First-principles data

DFT-r2SCAN run on Cu2Mg11O13 (C2/m, monoclinic), at 600 K finished: median phonon mean free path for heat conduction = 17 nm, v_median of heat-carrying phonons = 4.4 km s⁻¹, median heat-carrier lifetime = 4.1 ps